DFT results

HSE06 on r2SCAN geometries gives an O atom (bonded to 1 Ga and 3 Zn; 3.69 Å from the defect) at interstitial H (charge -1; as H on metal; nearest metals Ga at 1.5 Å, Ga at 2.8 Å, Zn at 3.0 Å, Ga at 3.1 Å and Zn at 3.7 Å) in amorphous InGaZnO4 of low density (5.24 g/cm³) (remark: such values missed their lab check; a learned potential made the glass; usually not the lowest form at this charge) a quadrupole coupling C_Q of ¹⁷O of 2.50 MHz.
transition-state theory on HSE06-D3(BJ)//r2SCAN+rVV10 gives MoCl5 adsorbed on Si(100)-(2×1), with one H on each dimer atom (1.18 nm² cell) (remark: not checked against measurements) a Arrhenius activation energy of molecular desorption (250 °C) of 0.89 eV, a log10 of the rate constant of molecular desorption in s⁻¹ (150 °C) of 5.8, a log10 of the rate constant of molecular desorption in s⁻¹ (250 °C) of 7.9, a log10 of the rate constant of molecular desorption in s⁻¹ (350 °C) of 9.3 and a log10 of the rate constant of molecular desorption in s⁻¹ (450 °C) of 10.2.
scalar-relativistic MP2 predicts that a free pair of neutral rhodium and gold atoms (lowest electronic state found, spin-unrestricted) (remark: unlike r2SCAN's) has a net number of unpaired spins (1.5 Å apart) of 0.00 and a net number of unpaired spins (1.6 Å apart) of 0.00.
DFT-HSE06 predicts that a vacancy of B next to interstitial H in BN (F-43m) (in its lowest form at each charge) (remark: not checked against measurements) has a change in formation energy at a hydrostatic volume change of -1.5% (charge -1, Fermi level at the valence band top) of 85 meV, a change in formation energy at a hydrostatic volume change of +1.5% (charge -1, Fermi level at the valence band top) of -93 meV, a change in formation energy at +2% biaxial strain in the (001) plane in the most favourable orientation (charge -1, Fermi level at the valence band top) of -474 meV, a change in formation energy at -1% strain under uniaxial stress along [110] in the most favourable orientation (charge -1, Fermi level at the valence band top) of -40 meV and a change in formation energy at +1% strain under uniaxial stress along [110] in the most favourable orientation (charge -1, Fermi level at the valence band top) of -140 meV.
r2SCAN on r2SCAN+rVV10 geometries gives intact adsorbed SiMe3Cl on amorphous Al2O3 with 7.2 F per nm² (coverage 0.90 per nm²) (remark: one small patch, and a learned potential made the glass; the surface is metastable, as it has a lower form) a shift of the vacuum level by the adsorbate (relative to the adsorbate-free surface) of -1.15 eV.
HSE06 on r2SCAN geometries predicts that SiGe (F-43m) with Sn on 6.25% of the Ge sites (1.5×10²¹ cm⁻³) (ordered alloy, periodic array of neutral dopants, at the undoped r2SCAN lattice, no spin-orbit coupling) (remark: not checked against measurements) has a dopant scattering potential for electrons (rms matrix element times cell volume, between states 1.13 Å⁻¹ apart and 0.07 eV from the band edge) of 18 eV Å³.
HSE06-D3(BJ) on r2SCAN+rVV10 geometries predicts that a bilayer of H-MoSTe (S-Mo-Te from the bottom) on MoSe2 in AbA AbA stacking (sites lettered from the bottom, anions in capitals, strained to a common lattice) (remark: not checked against measurements) has an electrostatic potential step (vacuum above minus below) of 1552.2 mV.
harmonic transition-state theory on rev-vdW-DF2 gives the step in which adsorbed Rh(CH3)F5 and adsorbed H react to give adsorbed RhF5 and adsorbed CH4 on Rh(111) (remark: this method missed its lab check on barriers; the saddle is only one stage's, and another may be higher; a much lower path may exist; DFT didn't follow the whole path) a log10 of the forward rate constant in s⁻¹ (200 °C, per site at unit coverages) of 0.0, a log10 of the forward rate constant in s⁻¹ (300 °C, per site at unit coverages) of 2.2, a log10 of the forward rate constant in s⁻¹ (400 °C, per site at unit coverages) of 3.9 and a log10 of the backward rate constant in s⁻¹ (300 °C, per site at unit coverages) of -3.7.
PBE0-D3(BJ)//ωB97X-D3(BJ) predicts that the product complex (PC) for the ligand exchange MoO2F2(g) + Zn(C2H5)2(g) → MoO2(C2H5)F(g) + Zn(C2H5)F(g) (singlet) (remark: not checked against measurements) has an enthalpy at 298 K relative to the separated reactants of -87.3 kJ/mol.
DFT-r2SCAN predicts that a free-standing [111] nanowire (d = 0.96 nm) of RhAl (Pm-3m) (28 atoms per repeat, as Al14Rh14, 300 K, current along the wire) (remark: not checked against measurements) has a ballistic conductance of 5.05 G₀, a ballistic conductance per cross-sectional area of 0.546 ×10¹⁵ S/m², a ratio to the bulk's ballistic conductance per area of 1.30 and a ratio to the bulk's conductivity (at the same constant relaxation time) of 0.400.
r2SCAN-D4//ωB97X-D3(BJ) gives the gas-phase dissociative electron attachment e⁻ + ZnCl(NEt2) → Zn(NEt2)⁻ + Cl (remark: not checked against measurements) a thermochemical threshold energy at 0 K of 3.36 eV.
r2SCAN+rVV10 gives polar orthorhombic (Pca21) Hf0.5Zr0.5O2 with Sb on 12.5% of the cation sites and compensating vacancies on 3.12% of the O sites (stress-free, one quasi-random Hf14Zr14Sb4O62 cell, uniform polarization reversal through the tetragonal structure) (remark: this method missed its lab check; real films switch at far lower fields) an intrinsic coercive field from the path's steepest slope (forward) of 15.4 MV/cm and an intrinsic coercive field from the path's steepest slope (backward) of 8.8 MV/cm.
optB88-vdW//rev-vdW-DF2 predicts that CH2C(O)CHCC(CC)CC adsorbed on Ru(10-11) (remark: the same calculation in rev-vdW-DF2 missed its lab check) has a formation energy (against CH4(g), H2O(g) and H2(g)) of 10.05 eV.
DFT (LDA) gives O-deficient, Y-doped monoclinic ZrO2 (P21/c), 6.25% of cation sites holding Y and 1.56% of O sites empty for charge neutrality (stress-free, one quasi-random Zr30Y2O63 cell) a shortest edge of the pseudocubic cell of 5.121 Å, a middle edge of the pseudocubic cell of 5.182 Å and a longest edge of the pseudocubic cell of 5.268 Å.
scalar-relativistic r2SCAN predicts that a free pair of neutral iron and tin atoms (lowest electronic state found) has an energy of the next electron configuration found above the lowest (1 Å apart) of 0.01 eV, an energy of the next electron configuration found above the lowest (1.1 Å apart) of 0.04 eV, an energy of the next electron configuration found above the lowest (1.2 Å apart) of 0.05 eV, an energy of the next electron configuration found above the lowest (1.3 Å apart) of 0.22 eV, an energy of the next electron configuration found above the lowest (1.4 Å apart) of 0.21 eV and an energy of the next electron configuration found above the lowest (1.5 Å apart) of 0.23 eV.
r2SCAN+rVV10 predicts that monoclinic (P21/c) ZrO2 with Y on 3.12% of the cation sites and V on 3.12% of the cation sites (stress-free, one quasi-random Zr30YVO64 cell) has a mean static permittivity (at fixed strain) of 21.1, a lowest principal static permittivity (at fixed strain) of 16.7, a middle principal static permittivity (at fixed strain) of 22.2 and a highest principal static permittivity (at fixed strain) of 24.2.
HISS gives extra H atom at an interstitial site near the amorphous Al2O3/amorphous In3GaZn2O8 interface (0.2 Å into the amorphous Al2O3 from interface 2, bonded to 1 O at charge +1, bonded to 1 Ga at charge -1) (remark: one site in one model; one charge is only metastable; the H stays a proton, with its electrons on the stack's own atoms; the same calculation in HSE06 missed its lab check) a transition level above valence band of amorphous In3GaZn2O8 (+1/0) of 5.12 eV.
transition-state theory with Eckart tunneling on ωB97M-V//ωB97X-D3(BJ) gives the gas-phase oxidative addition Fe(CO)4 + H2 → FeH2(CO)4 (remark: this method missed its lab check on rates; in ωB97M-V at 300 °C it's limited by collisions, so only an upper bound; needs a change of spin, so may be far slower; overstated, as the saddle lies below the reactants; may be far slower at low pressure) a log10 of the rate constant in cm³ molecule⁻¹ s⁻¹ (100 °C, singlet path, high-pressure limit) of -8.8, a log10 of the rate constant in cm³ molecule⁻¹ s⁻¹ (200 °C, singlet path, high-pressure limit) of -8.8, a log10 of the rate constant in cm³ molecule⁻¹ s⁻¹ (300 °C, singlet path, high-pressure limit) of -8.9 and a log10 of the rate constant in cm³ molecule⁻¹ s⁻¹ (400 °C, singlet path, high-pressure limit) of -9.3.
HSE06 on r2SCAN geometries predicts that an In atom (bonded to 6 O; to 5 O without the defect; 2.91 Å from the defect) at interstitial H (charge +1; as a hydroxyl; nearest metals In at 2.5 Å, In at 2.6 Å, In at 2.9 Å, In at 3.2 Å and Zn at 3.2 Å) in amorphous In-Zn oxide (In:Zn = 1:1) (remark: such values missed their lab check, which had only other elements; a learned potential made the glass; includes a lasting rearrangement of the glass) has a quadrupole coupling C_Q of ¹¹⁵In of -252 MHz.
DFT-HSE06 predicts that a C atom occupying an O lattice site (C_O) in quartz (SiO2) (P3_221) (charge -1, spin 1/2, about C1 symmetry, nucleus: C with 2 Si at 1.74 Å, part of the defect and with the most spin) has an isotropic ¹³C hyperfine coupling a of 48.6 MHz, an axial ¹³C hyperfine coupling b (A∥ = a + 2b) of 63.8 MHz, a net spin on the atom (in its Voronoi cell) of 0.800 electrons, a net s spin on the atom (in its PAW sphere) of 0.019 electrons and a net p spin on the atom (in its PAW sphere) of 0.355 electrons.
r2SCAN-D4//ωB97X-D3(BJ) predicts that gaseous IF6 (name: iodine hexafluoride) (remark: not checked against measurements) has a vertical ionization energy of 11.00 eV, an adiabatic ionization energy of 10.61 eV, a vertical electron affinity of 3.86 eV, an adiabatic electron affinity of 4.97 eV and an anion vertical detachment energy of 5.60 eV.
B2GP-PLYP-D3(BJ)//ωB97X-D3(BJ) gives gaseous ReO3(OH) (name: hydroxotrioxorhenium) (remark: not checked against measurements) an adiabatic ionization energy of 11.87 eV, a vertical electron affinity of 0.46 eV, an adiabatic electron affinity of 1.36 eV and an anion vertical detachment energy of 2.02 eV.
rev-vdW-DF2 on r2SCAN+rVV10 geometries gives one Kr atom in amorphous SiOC (9 at.% C, no H, modeled as Si42C10O64) (at one cell's bottleneck, in a ring of 7 Si and 7 O atoms, centred 2.28 Å from the nearest atom of the undisturbed glass, closest contact Kr to O 2.65 Å) (remark: not checked against measurements; the glass is a bond-switching model) a barrier to permeation (highest point of the easiest path through the glass, relative to the free gas) of 1.64 eV and a barrier to diffusion (highest point of the easiest path through the glass, relative to the lowest site) of 1.97 eV.
ωB97M-V without VV10//ωB97X-D3(BJ) gives gaseous MoCl2Br (name: bromodichloromolybdenum) a dipole moment of 0.10 D.